Calculations on a gallium vacancy in As1 Ga1 (charge -2, spin 1/2, about C3v symmetry, nucleus: As with 3 Ga at 2.43 to 2.44 Å, 3.7 Å from the atom with the most spin, mean of 3 alike) with r²SCAN on HSE06 geometries (remark: sensitive to the k-mesh; the isotropic part lacks core polarization; in a test radical the isotropic part was over 25% off the all-electron value) yield a Fermi contact hyperfine constant of ⁷⁵As of 72.7 MHz and a ⁷⁵As anisotropic hyperfine constant b (A∥ = a + 2b) of 9.77 MHz.
With r²SCAN+rVV10, we obtain for the reaction Si-O + H2O → Si-OH + H-O of one molecule with one Si-O bond in a-SiOₓ (x = 1.75, Si40O70 model) (one site chosen for a low-lying TS, d(Si–O) = 1.63 Å, ∠Si–O–Si = 137°, 4 O on the attacked Si, 2 Si on the leaving O) (remark: this method missed its lab check on reaction energies; the glass is a bond-switching model) a reaction Gibbs energy at 25 °C and 1 bar partial pressure of each gas of 0.14 eV, a reaction Gibbs energy at 400 °C and 1 bar partial pressure of each gas of 0.72 eV and a reaction Gibbs energy at 900 °C and 1 bar partial pressure of each gas of 1.44 eV.
Calculations on an O atom (bonded to 3 Ga; 3.20 Å from the defect) at interstitial H (charge -1; as a hydroxyl; nearest metals Ga at 2.4 Å, Ga at 2.7 Å, In at 2.7 Å, Ga at 2.9 Å and Ga at 3.6 Å) in indium gallium oxide (amorphous, 1 In per 5 Ga) with HSE06 on r²SCAN geometries (remark: such values missed their lab check; a learned potential made the glass; metals trap two of the electrons, and in HSE06 such forms are almost never as stable as charge +1; includes a lasting rearrangement of the glass) yield a ¹⁷O quadrupole coupling constant (C_Q) of 5.37 MHz.
Calculations on gaseous Si(O)H (name: hydridooxosilicon) with B2GP-PLYP-D3(BJ)//ωB97X-D3(BJ) (remark: not checked against measurements) yield an IP_vert of 9.68 eV, a first adiabatic ionization energy (cation relaxes to a rearranged structure) of 6.31 eV, an EA_vert of 1.64 eV, an electron affinity (adiabatic) of 1.89 eV and an anion vertical detachment energy of 2.06 eV.
Calculations on the reaction O-H* + MoO2Cl2 → O-MoO2Cl* + HCl at a full inhibitor layer of acetylacetone (enol) (bound by Hacac + OH* → C5H7O2* + H2O; 3.6 per nm²), less one molecule per cell, on a-Al2O3 (7.2 OH/nm²) (1.11 nm² surface unit cell, gas-phase pressure of 10 Pa) with transition-state theory on rev-vdW-DF2//r²SCAN+rVV10 (remark: not checked against measurements; from a constrained structure, not a true saddle; one patch of a glass that a learned potential made; the slab has a lower form; the top may be a constrained point on the way into the layer; with estimated vibrations) yield an Arrhenius activation energy at 400 °C, relative to the adsorbed state of 0.36 eV, a base-10 logarithm of the unimolecular rate constant from the adsorbed state in s⁻¹ at 400 °C of 9.7, a log10 of the rate constant of the reverse reaction in s⁻¹ at 400 °C of 6.9 and a log10 of the reactive uptake coefficient at 400 °C of -5.6.
Calculations on an O atom (of a hydroxyl; neighbours Zn at 1.92 Å (which has 4 O), Zn at 2.01 Å (4 O), In at 2.45 Å (6 O); H at 0.988 Å; 0.99 Å from the defect) at interstitial H (charge +1; as a hydroxyl; nearest metals Zn at 2.3 Å, Zn at 2.5 Å, Ga at 2.5 Å, In at 2.9 Å and Ga at 3.0 Å) in amorphous InGaZnO_x (In/Ga/Zn molar ratio 1/1/2) (1 eV line broadening, absolute energy scale set by the measured peak of ZnO) with r²SCAN with a full core hole (remark: not checked against measurements; a learned potential made the glass) yield a σ_peak (O K-edge absorption, 1st of 2 peaks) of 1.63 Mb and a σ_abs at O K-edge peak 2 of 2 of 0.36 Mb.
Calculations on a-InGaZnO (In:Ga:Zn = 2:1:1) with one O atom replaced by Cl (charge -1, as a chloride ion, with two electrons trapped near it, with Cl bonded to Ga at 2.28 Å, Zn at 2.45 Å, In at 2.73 Å, Zn at 2.80 Å) with r²SCAN (remark: a learned potential made the glass; in a larger cell the conduction band may take its electrons) yield a wavenumber of the highest harmonic normal mode of the defect in a frozen host of 308 cm⁻¹ and an AIM charge q(Cl) of that atom of -0.64 e.
Calculations on SiFI2* → SiFI* + I* on the Si-terminated NbSi2(10-12) surface with RPBE//rev-vdW-DF2 (remark: not checked against measurements) yield a reaction energy for separately adsorbed reactants and products of -0.37 eV.
Calculations on erbium substituting for indium in Ga1 In1 O4 Zn1 (R3m) (ordered model, charge q = 0, n_def = 1×10²⁰ cm⁻³) with HSE06 (partly with r²SCAN force constants) + T-matrix and Boltzmann transport (remark: the same calculation in r2SCAN missed its lab check; the real, disordered material conducts heat much less well) yield an avg. phonon-defect scattering rate (ΔM only, f = 0.5 THz) of 0.0031 ns⁻¹, an avg. phonon-defect scattering rate (ΔM only, f = 1 THz) of 0.052 ns⁻¹, an avg. phonon-defect scattering rate (ΔM only, f = 1.5 THz) of 0.35 ns⁻¹, an avg. phonon-defect scattering rate (ΔM only, f = 2 THz) of 1.8 ns⁻¹, an avg. phonon-defect scattering rate (ΔM only, f = 3 THz) of 12 ns⁻¹ and an avg. phonon-defect scattering rate (ΔM only, f = 4 THz) of 20 ns⁻¹.
Calculations on Ga on Ge's site in rutile GeO2 (P42/mnm) (in its lowest form at each charge) with r²SCAN (remark: not checked against measurements) yield a trace of the relaxation volume tensor for q = -1, EF at the VBM of 3.1 Å^3, an Ω_rel for q = -1 with EF at the conduction-band minimum of -5.1 Å^3, a biaxial strain coefficient of the formation energy ((001) plane, tensile strain positive) in charge state -1, Fermi energy at the valence-band maximum of -53 meV/% and a linear coefficient of E_f(ε) for uniaxial stress in the [100] direction, ε > 0 in tension, charge state -1, εF at the VBM of -14 meV/%.
Calculations on an O atom (bonded to 1 In and 2 Ga; 3.98 Å from the defect) at interstitial H (charge +1; as a hydroxyl; nearest metals Ga at 2.4 Å, In at 2.6 Å, In at 2.6 Å, In at 2.9 Å and In at 3.2 Å) in indium gallium oxide (amorphous, 1 In per 1 Ga) with HSE06 on r²SCAN geometries (remark: such values missed their lab check; a learned potential made the glass) yield a ¹⁷O quadrupole coupling constant (C_Q) of 6.20 MHz.
Calculations on CH3 adsorbed on Al-terminated θ-CuAl2(001) precovered with 9.6 Cl per nm² (1.46 nm² cell) with optB88-vdW//rev-vdW-DF2 (remark: the same calculation in rev-vdW-DF2 missed its lab check on clean surfaces; the surface itself rearranges; an adsorbed state may be short-lived; the layer has a lower arrangement that the search missed; may include a further rebuilding of the surface) yield an energy of adsorption (negative = exothermic) of -2.18 eV and a shift in adsorption energy vs. the clean surface (positive if weaker) of 0.12 eV.